Simulation summary

Formula  Theory  Remark  n-SBH [eV]  p-SBH [eV]
film of CsCl-type HoHg (110) on cuprite Cu2O (110)  r²SCAN+rVV10 with HSE06 band edges  this method failed a lab check: a barrier's change between two metals on one substrate; 4f levels left out  0.700  1.25
Pa-3 PdAs2(100) on I4/mmm BaO2(001)  r²SCAN+rVV10 with HSE06 band edges  this method failed a lab check: a barrier's change between two metals on one substrate  2.50  1.36
film of C49 ZrSi2 (021) on hexagonal CaAgP (10-10)  r²SCAN+rVV10 with HSE06 band edges  this method failed a lab check: a barrier's change between two metals on one substrate  -0.125  0.267
film of tetragonal MoSi2 (110) on tetragonal Si3Ge (110) [diamond structure (100)]  r²SCAN+rVV10 with HSE06 band edges  this method failed a lab check: a barrier's change between two metals on one substrate  0.404  0.421
film of CsCl-type HoHg (111) on monoclinic CaGa4O7 (20-1)  r²SCAN+rVV10 with HSE06 band edges  this method failed a lab check: a barrier's change between two metals on one substrate; 4f levels left out  0.288  4.20
film of cubic TiN (100) on cubic BaO (100)  r²SCAN+rVV10 with HSE06 band edges  this method failed a lab check: a barrier's change between two metals on one substrate  0.0476  3.18
film of AlB2-type ThNi2 (10-11) on orthorhombic Sr3P4 (010)  r²SCAN+rVV10 with HSE06 band edges  this method failed a lab check: a barrier's change between two metals on one substrate  0.369  1.13
film of orthorhombic TaNi3 (100) on zircon-type TbPO4 (110)  r²SCAN+rVV10 with HSE06 band edges  this method failed a lab check: a barrier's change between two metals on one substrate; 4f levels left out  3.19  4.72
Fm-3m Ag(110) on Pnma Sr3SiO(100)  r²SCAN+rVV10 with HSE06 band edges  this method failed a lab check: a barrier's change between two metals on one substrate  0.722  -0.0386
monolayer MoSSe (Se side down) on Fe(100)  r²SCAN+rVV10 with HSE06 band edges  this method failed a lab check: a barrier's change between two contacts, against spectra  0.622  1.33
P-6m2 TaN(10-10) on I-42d AgInS2(110), fit 3  r²SCAN+rVV10 with HSE06 band edges  this method failed a lab check: a barrier's change between two metals on one substrate  0.945  0.509
film of fcc Ac (100) on tetragonal ZnGa2Se4 (100)  r²SCAN+rVV10 with HSE06 band edges  this method failed a lab check: a barrier's change between two metals on one substrate  0.566  1.86
Zr5Si3 contact on Si (110)  r²SCAN with HSE06 band edges  -  0.306  0.813
P63/mmc Ti(0001) on P63/mmc BN(0001)  r²SCAN+rVV10 with HSE06 band edges  this method failed a lab check: a barrier's change between two metals on one substrate  2.01  3.51
film of β′-TaRu (111) on tetragonal BaTe2 (101)  r²SCAN+rVV10 with HSE06 band edges  this method failed a lab check: a barrier's change between two metals on one substrate  1.18  -0.100
film of α2-Ti3Al (10-10) on hexagonal BeO (11-20)  r²SCAN+rVV10 with HSE06 band edges  this method failed a lab check: a barrier's change between two metals on one substrate  4.40  5.20
film of bcc Nb (110) on orthorhombic Sc2S3 (001)  r²SCAN+rVV10 with HSE06 band edges  this method failed a lab check: a barrier's change between two metals on one substrate  0.212  1.72
film of orthorhombic CuTe (001) on hexagonal WS2 (0001)  r²SCAN+rVV10 with HSE06 band edges  this method failed a lab check: a barrier's change between two metals on one substrate  0.966  0.538
film of tetragonal TiSb2 (101) on cubic BP (110)  r²SCAN+rVV10 with HSE06 band edges  this method failed a lab check: a barrier's change between two metals on one substrate  1.03  0.922
film of orthorhombic NiGe (001) on cubic C (100)  r²SCAN+rVV10 with HSE06 band edges  this method failed a lab check: a barrier's change between two metals on one substrate  4.72  0.583
Ni2Si contact on InGaP2 (110)  r²SCAN with HSE06 band edges  this method failed a lab check: a barrier's change between two contacts on one III–V crystal; this method failed a lab check: a barrier's change between two nitrides or other such compounds on Si or Ge  0.946  0.787
film of tetragonal Ta4N5 (100) on cubic SrS (100), coincidence cell 2  r²SCAN+rVV10 with HSE06 band edges  this method failed a lab check: a barrier's change between two metals on one substrate  0.322  3.09
monolayer SnS on TaC(100)  r²SCAN+rVV10 with HSE06 band edges  the sheet didn't stay whole; this method failed a lab check: a barrier's change between two contacts, against spectra  0.520  1.62
film of hexagonal Mg (10-10) on monoclinic TaON (100)  r²SCAN+rVV10 with HSE06 band edges  this method failed a lab check: a barrier's change between two metals on one substrate  0.404  2.67